crystal  space group  case  method  remark  result  expt.
full-Heusler ScPd2Pb  -  -  r2SCAN meta-GGA  -  total magnetic moment per atom 0.0 μB/atom  -
Fe17 Ni12  No. 217  -  r2SCAN meta-GGA  -  maximum magnetic moment on an individual atom 3.16 Bohr magnetons; magnetization 2.02 T; modulus of the electron spin polarization P(E_F) 63 %; energy change from FM to the most stable non-FM ordering 32 meV per magnetic atom  -
Cd2 Li2 O3  No. 166  -  r2SCAN meta-GGA  -  ΔE_f -1.6 eV atom⁻¹  -
Ge4 Sc2 Ta3 (100)  No. 14  -  r2SCAN meta-GGA  on (100), O next to Sc and Ta, H to Ge and Ta  kinetic barrier to dissociation of surface-bound H2O with the r2SCAN meta-GGA 0.29 eV; E_TS(H2O dissociation, r²SCAN) -0.762 eV  -
Ag2 Ge1 Mg1 O4  No. 82  -  DD-r2SCANH with spin-orbit coupling  -  computed energy band gap 2.9 eV  -
Ba2Hf7O16  R-3  -  r2SCAN meta-GGA  -  ΔE_f -3.7 eV atom⁻¹  -
Cu2 Si1  No. 225  -  r2SCAN meta-GGA  -  ΔE_f 0.1 eV atom⁻¹  -
chalcopyrite TlCuS2  -  -  r2SCAN+rVV10  -  volumetric mass density 6.28 g cm⁻³; energy relative to competing phases 3 meV/atom; cohesion energy 3.47 eV atom⁻¹; total density of states (TDOS) at E_F 0.02 per eV per atom  density 6.32 g/cm³ (chalcopyrite)
As1 Fe1 Ta1 (101)  No. 62  -  r2SCAN meta-GGA  -  WF 4.1 eV  -
Os1 Ta3 W2  No. 65  -  r2SCAN meta-GGA  -  volumetric mass density 18.46 g cm⁻³; energy relative to competing phases 6 meV/atom; cohesion energy 8.27 eV atom⁻¹; total density of states (TDOS) at E_F 0.44 per eV per atom  -
Ba1 Cu3 Sb2  No. 12  -  r2SCAN+rVV10  -  bulk modulus K 57 GPa  -
TmAgTe2  P-421m  -  r2SCAN meta-GGA  -  ΔE for the lowest-energy site swap of two unlike atoms 1.04 eV  -
Sb1 Sc1 Se3  No. 160  -  rev-vdW-DF2  -  total magnetic moment per atom 0.0 μB/atom  -
Cu1 In12 O28 V3  No. 44  -  HSE06 hybrid DFT  -  computed energy band gap 1.2 eV  -
Ag1 Na2 P1  No. 194  neutral Va_Ag center, silver-rich environment  r2SCAN meta-GGA  -  E_f 0.4 eV  -
ordered Zr0.5Ti0.5  No. 221  spin polarisation off  r2SCAN+rVV10  -  volumetric mass density 5.83 g cm⁻³; cohesion energy 5.28 eV atom⁻¹; total density of states (TDOS) at E_F 2.051 per eV per atom  -
Ag8PbCd15Ga8S32  P1  (11-1) surface  r2SCAN meta-GGA  -  surface energy 0.4 J/m²  -
Ca1 Li1 Sb1  No. 216  -  HSE06 hybrid DFT  -  computed energy band gap 1.3 eV  -
Ho2 Mg1 O6 Ti1  No. 14  -  HSE06 hybrid DFT  4f levels left out  computed min. direct gap 5.14 eV  -
CaLaN4  P4/mmm  -  r2SCAN+rVV10  -  surface energy weighted by Wulff facet area fractions 0.811 J/m²; ECS flatness 1; elongation of the Wulff polyhedron 1.11; nanoparticle formation energy (size 5 nm) -0.771 eV atom⁻¹  -
LiPt7  Fm-3m  (331) surface  r2SCAN meta-GGA  -  surface energy 1.9 J/m²  -
HfZr5N5  C2/m  (010) surface  r2SCAN meta-GGA  -  surface energy 1.6 J/m²  -
B1 Nb1 Ru1  No. 51  -  r2SCAN meta-GGA  -  bulk modulus K 288 GPa  -
Au1 Nb6 Re1 (201)  No. 200  -  r2SCAN meta-GGA  -  surface energy 2.6 J/m²  -
O7 V3  No. 139  -  r2SCAN meta-GGA  -  bulk modulus K 172 GPa  -
Cd1 Cu2 S2 Si1 Te2  No. 42  -  HSE06 hybrid DFT  -  computed min. direct gap 1.25 eV; computed band gap with SOC 1.13 eV  -
Mg1 Te3 Zn2  No. 9  -  r2SCAN meta-GGA  -  cell volume per atom 30 Å3/atom  -
Eu3 In1 O1 (100)  No. 221  -  RPBE  on the Eu2O side of (100), nearest to Eu and In  activation barrier E_a for N2(ads) dissociation calculated with the RPBE functional 1.73 eV; dissociative adsorption barrier of gas-phase N2 (RPBE) 0.72 eV; dissociative chemisorption energy of N2 with fragments on neighbouring sites at the RPBE level -1.32 eV; N2 dissociation TS energy (RPBE) 0.723 eV  -
NaSr7Sn8F48  Fm-3m  -  r2SCAN0  the magnetic order is undecided  total magnetic moment per atom 0.0 μB/atom  -
C3 Mo2 Sm2  No. 12  -  r2SCAN+rVV10  -  cell volume per atom 15 Å3/atom  -
Ti9SnO20  C2/m  Ru on Ti's site  the study of a defect (r2SCAN, against HSE06's band edges)  -  E_form (mid-gap Fermi level, growth conditions favoring the defect) 0.25 eV  -
N2 Nb3  No. 12  -  r2SCAN meta-GGA  -  cell volume per atom 12 Å3/atom  -